Calculated properties

With HSE06 with spin–orbit coupling, we obtain for conduction electrons in chalcopyrite MgSiAs2 (space group I-42d, tetragonal) a Seebeck coefficient at 900 K and a carrier concentration of 1e+18 cm⁻³ of -537 μV/K, a Seebeck coefficient at 900 K and a carrier concentration of 1e+19 cm⁻³ of -344 μV/K and a Seebeck coefficient at 900 K and a carrier concentration of 1e+20 cm⁻³ of -186 μV/K. Calculations on conduction electrons in Ga2Se3 (space group I41md, tetragonal) with HSE06 with spin–orbit coupling yield a Seebeck coefficient at 900 K and a carrier concentration of 1e+18 cm⁻³ of -665 μV/K, a Seebeck coefficient at 900 K and a carrier concentration of 1e+19 cm⁻³ of -467 μV/K, a Seebeck coefficient at 900 K and a carrier concentration of 1e+20 cm⁻³ of -274 μV/K and a Seebeck coefficient at 900 K and a carrier concentration of 1e+21 cm⁻³ of -112 μV/K. With r2SCAN with spin–orbit coupling, we obtain for conduction electrons in K3AlF6 (space group Fm-3m, cubic) a Seebeck coefficient at 900 K and a carrier concentration of 1e+18 cm⁻³ of -560 μV/K, a Seebeck coefficient at 900 K and a carrier concentration of 1e+19 cm⁻³ of -363 μV/K and a Seebeck coefficient at 900 K and a carrier concentration of 1e+20 cm⁻³ of -177 μV/K. With r2SCAN with spin–orbit coupling, we obtain for electrons in Sm3TlC (space group Pm-3m) (remark: The undoped crystal's own electrons and holes change the coefficient by 10 μV/K or more up to 10²⁰ per cm³ at 300 K, up to 10²¹ at 600 K and up to 10²¹ at 900 K, and the second set's often at heavier doping and lower temperature too. Those values, of which some even have their sign reversed, hang on the overlap, and on giving electrons and holes the same relaxation time. r2SCAN can close a real gap. In the DFT code and without spin-orbit coupling, HSE06 gives these bands no gap) a Seebeck coefficient at 900 K and a carrier concentration of 1e+18 cm⁻³ of 9 μV/K, a Seebeck coefficient at 900 K and a carrier concentration of 1e+19 cm⁻³ of 9 μV/K, a Seebeck coefficient at 900 K and a carrier concentration of 1e+20 cm⁻³ of 1 μV/K and a Seebeck coefficient at 900 K and a carrier concentration of 1e+21 cm⁻³ of -60 μV/K. Calculations on holes in rhombohedral B4C (space group R-3m) with r2SCAN with spin–orbit coupling yield a Seebeck coefficient at 900 K and a carrier concentration of 1e+18 cm⁻³ of 760 μV/K, a Seebeck coefficient at 900 K and a carrier concentration of 1e+19 cm⁻³ of 562 μV/K, a Seebeck coefficient at 900 K and a carrier concentration of 1e+20 cm⁻³ of 363 μV/K and a Seebeck coefficient at 900 K and a carrier concentration of 1e+21 cm⁻³ of 168 μV/K. Calculations on electrons in Cd2ZnTe3 (space group Cc) with r2SCAN with spin–orbit coupling yield a Seebeck coefficient at 900 K and a carrier concentration of 1e+18 cm⁻³ of -349 μV/K and a Seebeck coefficient at 900 K and a carrier concentration of 1e+19 cm⁻³ of -170 μV/K. With r2SCAN with spin–orbit coupling, we obtain for conduction electrons in TmRh3C (space group Pm-3m, cubic) (remark: The undoped crystal's own electrons and holes change the coefficient by 10 μV/K or more up to 10²¹ per cm³ at 300 K, up to 10²¹ at 600 K and up to 10²¹ at 900 K, and the second set's often at heavier doping and lower temperature too. Those values, of which some even have their sign reversed, hang on the overlap, and on giving electrons and holes the same relaxation time. r2SCAN can close a real gap. In the DFT code and without spin-orbit coupling, HSE06 gives these bands no gap) a Seebeck coefficient at 900 K and a carrier concentration of 1e+18 cm⁻³ of 1 μV/K, a Seebeck coefficient at 900 K and a carrier concentration of 1e+19 cm⁻³ of 1 μV/K, a Seebeck coefficient at 900 K and a carrier concentration of 1e+20 cm⁻³ of -3 μV/K and a Seebeck coefficient at 900 K and a carrier concentration of 1e+21 cm⁻³ of -31 μV/K. Calculations on electrons in BaLu2O4 (space group Pnma) with HSE06 with spin–orbit coupling yield a Seebeck coefficient at 900 K and a carrier concentration of 1e+18 cm⁻³ of -584 μV/K, a Seebeck coefficient at 900 K and a carrier concentration of 1e+19 cm⁻³ of -387 μV/K, a Seebeck coefficient at 900 K and a carrier concentration of 1e+20 cm⁻³ of -198 μV/K and a Seebeck coefficient at 900 K and a carrier concentration of 1e+21 cm⁻³ of -61 μV/K. With r2SCAN with spin–orbit coupling, we obtain for conduction electrons in La2AgCuO2S2 (space group P-4m2, tetragonal) a Seebeck coefficient at 900 K and a carrier concentration of 1e+18 cm⁻³ of -530 μV/K, a Seebeck coefficient at 900 K and a carrier concentration of 1e+19 cm⁻³ of -334 μV/K, a Seebeck coefficient at 900 K and a carrier concentration of 1e+20 cm⁻³ of -156 μV/K and a Seebeck coefficient at 900 K and a carrier concentration of 1e+21 cm⁻³ of -49 μV/K. Calculations on conduction electrons in ScF3 (space group Pm-3m, cubic) with r2SCAN with spin–orbit coupling yield a Seebeck coefficient at 900 K and a carrier concentration of 1e+18 cm⁻³ of -852 μV/K, a Seebeck coefficient at 900 K and a carrier concentration of 1e+19 cm⁻³ of -653 μV/K, a Seebeck coefficient at 900 K and a carrier concentration of 1e+20 cm⁻³ of -455 μV/K and a Seebeck coefficient at 900 K and a carrier concentration of 1e+21 cm⁻³ of -257 μV/K. Calculations on conduction electrons in Nb5Ga13 (space group Cmmm, orthorhombic) with r2SCAN with spin–orbit coupling (remark: The undoped crystal's own electrons and holes change the coefficient by 10 μV/K or more up to 10²¹ per cm³ at 300 K, up to 10²¹ at 600 K and up to 10²¹ at 900 K, and the second set's often at heavier doping and lower temperature too. Those values, of which some even have their sign reversed, hang on the overlap, and on giving electrons and holes the same relaxation time. HSE06 gives these bands no gap) yield a Seebeck coefficient at 900 K and a carrier concentration of 1e+18 cm⁻³ of 32 μV/K, a Seebeck coefficient at 900 K and a carrier concentration of 1e+19 cm⁻³ of 32 μV/K, a Seebeck coefficient at 900 K and a carrier concentration of 1e+20 cm⁻³ of 33 μV/K and a Seebeck coefficient at 900 K and a carrier concentration of 1e+21 cm⁻³ of 34 μV/K. Calculations on holes in SrCaZnP2 (space group Cmc21, orthorhombic) with HSE06 with spin–orbit coupling yield a Seebeck coefficient at 900 K and a carrier concentration of 1e+18 cm⁻³ of 548 μV/K, a Seebeck coefficient at 900 K and a carrier concentration of 1e+19 cm⁻³ of 392 μV/K, a Seebeck coefficient at 900 K and a carrier concentration of 1e+20 cm⁻³ of 208 μV/K and a Seebeck coefficient at 900 K and a carrier concentration of 1e+21 cm⁻³ of 83 μV/K.